DFT results

When ZrPd14Bi [P4/mmm] is calculated with r2SCAN+SOC, the DOS within ~0.4 eV of E_F is 0.934 states/eV per atom.